formula, space group, case, functional, remark, result
clean Cu₂O(111) surface, -, "Cl atom (bonded to Cu of the surface) of reacted SiCl4 (split into Cl3Si (on Cu and O) and Cl (on Cu)), coverage 0.81 per nm²", PBEsol ΔSCF on r2SCAN+rVV10 geometries, "not checked against measurements; another termination may be more stable; the surface is metastable, as it has a lower form; includes a rearrangement of the slab; other products may be lower", core-level Cl 2p3/2 binding-energy shift (relative to Cl bonded to Si in gaseous SiCl4) -3.52 eV
fluorinated (1̄11) surface of monoclinic HfO₂ with 18.3 F atoms per nm², -, "F atom (bonded to Mo, and to Hf of the surface) of intact adsorbed MoF6, coverage 0.76 per nm²", HSE06 ΔSCF on r2SCAN+rVV10 geometries, "its lab check passed, but had no case like this; the surface is metastable, as it has a lower form; a bond of the surface opens", "core-level F 1s binding energy (from the vacuum level of the adsorbate-free surface, calibrated to one measured line) 693.24 eV"
"amorphous multicomponent oxide with In, Ga and Zn cations in a mole ratio of 2:1:1", -, "O atom (bonded to 1 In and 2 Ga; 3.51 Å from the defect) at an O vacancy with one H 2.6 Å away (charge -1; as H on metal; the missing O was bonded to 1 In, 1 Ga and 2 Zn; the metals nearest to the vacant site are Ga at 1.6 Å, In at 1.7 Å, Zn at 2.2 Å, Zn at 2.3 Å and Zn at 3.6 Å)", HSE06 on r2SCAN geometries, "such values missed their lab check; a learned potential made the glass; metals trap two of the electrons, and in HSE06 such forms are almost never as stable as charge +1", quadrupole coupling C_Q of ¹⁷O 4.53 MHz
hexagonal Ru, "P6₃/mmc, No. 194", "brittle cleavage along a (0001) sheet of Au solutes occupying Ru lattice sites, 3.95 Au per nm² or 1 per 4 primitive cells of the plane, neutral cell, cut between atomic planes 2.13 Å apart", r2SCAN, not checked against measurements, change in the rigid work of separation per Au atom (from the pure crystal's) -1.61 eV; peak traction (in rigid separation) 34.0 GPa; relative change in the peak traction (from the pure crystal's) -14.3 %
clean Al(111), -, "reaction SiCl4 → SiCl3* + Cl* (dissociative adsorption), 1.10 nm² cell", r2SCAN+rVV10, -, zero-point correction to the activation barrier (from the adsorbed state) -0.03 eV; zero-point correction to the transition-state energy (relative to the separated reactants) -0.03 eV; zero-point correction to the adsorption energy before reaction 0.01 eV; zero-point correction to the reaction energy (from the separated reactants to the product) -0.02 eV
gas-phase oxidative addition of HBr to RhCl(CO) to form RhHBrCl(CO), -, -, ωB97M-V//ωB97X-D3(BJ), -, "Eckart tunneling factor at the highest transition state (100 °C, triplet path) 1.2; Eckart tunneling factor at the highest transition state (200 °C, triplet path) 1.1; Eckart tunneling factor at the highest transition state (300 °C, triplet path) 1.1; Eckart tunneling factor at the highest transition state (400 °C, triplet path) 1.1"
zinc-blende ZnS, -, "Auᵢ, in the lowest form on its migration path", PBEsol, not checked against measurements, "lowest principal value of the elastic dipole (positive if it expands the crystal) (charge +1, Fermi level at the valence band top) 11.9 eV; middle principal value of the elastic dipole (positive if it expands the crystal) (charge +1, Fermi level at the valence band top) 13.7 eV; highest principal value of the elastic dipole (positive if it expands the crystal) (charge +1, Fermi level at the valence band top) 16.4 eV"
amorphous InGaZnO4 with 6.9 OH per nm², -, "band of the O-H stretch of OH bonded to Ga (one mode per cell) at the reacting site before the step O-H* + O-AlMe2* → (O)2AlMe* + CH4 (earlier: AlMe3 monomer binds at O-H and loses Me as CH4), 1.2 nm² cell", r2SCAN+rVV10, "one small patch, and a learned potential made the glass", mean length of the stretching bonds 0.962 Å
tetragonal rutile SnO₂, -, "Y_Sn, charge +1, spin 1, about C2v symmetry, nucleus: Sn with 6 O at 2.04 to 2.09 Å, 3.66 Å from the atom with the most spin, mean of 4 alike", HSE06, -, net spin on the atom (in its Voronoi cell) 0.000 electrons
the reactant complex of the gas-phase protolysis Al(CH3)Cl2 + HCl → AlCl3 + CH4, -, singlet, PW6B95-D3(BJ)//ωB97X-D3(BJ), not checked against measurements, enthalpy at 298 K relative to the separated reactants -29.6 kJ/mol
OH-terminated α-Al₂O₃(0001) with 15.3 bridging OH nm⁻², -, "band of the umbrella of CH3 bonded to O (mixed with the antisymmetric deformation of CH3 bonded to O; 2 modes per cell) at the reacting site after the step O-H* + SiPh(OMe)3 → O-SiPh(OMe)2* + MeOH, 1.4 nm² cell", PBEsol, such values missed their lab check in r2SCAN+rVV10; the product may have lower forms, harmonic wavenumber (intensity-weighted mean) 1406 cm-1
amorphous oxide of Ga and Zn in the atomic ratio 5:1, -, "O atom (bonded to 2 Ga and 1 Zn; 2.24 Å from the defect) at interstitial H (charge +1; as a hydroxyl; nearest metals Ga at 2.3 Å, Zn at 2.3 Å, Ga at 2.6 Å, Ga at 2.7 Å and Ga at 2.8 Å)", HSE06 on r2SCAN geometries, such values missed their lab check; a learned potential made the glass; includes a lasting rearrangement of the glass, quadrupole coupling C_Q of ¹⁷O 4.65 MHz
clean W(110), -, "ordered monolayer of the phosphonic acid C11H26NO3P (R-PO(OH)2 → RPO3H* + ½ H2, R = 11-aminoundecyl), 4.04 molecules per nm², 2 per cell", BEEF-vdW on rev-vdW-DF2 geometries, not checked against measurements, "reaction energy per molecule (from the uncoated surface and the gas, negative if favourable) -3.02 eV; work function of the uncoated surface 5.07 eV"
"aqueous conversion of [WOF(OH)3]⁻ (distorted trigonal bipyramidal, doublet) to [WOF(OH)3(H2O)]⁻ (octahedral, doublet)", -, balanced by liquid water, LC-ωPBE-D3(BJ)/SMD//B3LYP-D4 with no outer waters, not checked against measurements, standard Gibbs energy change at 25 °C 10.2 kJ/mol
"amorphous multicomponent oxide with In, Ga and Zn cations in a mole ratio of 1:2:1", -, "O atom (bonded to 2 In, 1 Ga and 1 Zn; to 1 In, 1 Ga and 1 Zn without the defect; 2.58 Å from the defect) at an O vacancy with two H 2.2 and 4.7 Å away (charge +2; as one H on metal and a hydroxyl; the missing O was bonded to 2 In, 1 Ga and 1 Zn; the metals nearest to the vacant site are Zn at 2.0 Å, Ga at 2.1 Å, In at 2.5 Å, In at 2.9 Å and Ga at 3.2 Å)", r2SCAN, such values missed their lab check; a learned potential made the glass, quadrupole coupling C_Q of ¹⁷O 1.75 MHz; field-gradient asymmetry η 0.82
perovskite-phase BaZrO₃ with Hf occupying 6 of the Zr sites in 8 formula units, -, "one quasi-random cell, stress-free, space group P4/mmm", r2SCAN+rVV10, not checked against measurements, effective coordination number of Hf 6; largest displacement of Hf from its ideal site 0.00 Å; mean bond length of Zr 2.093 Å; shortest bond of Zr 2.086 Å; effective coordination number of Zr 6; largest displacement of Zr from its ideal site 0.00 Å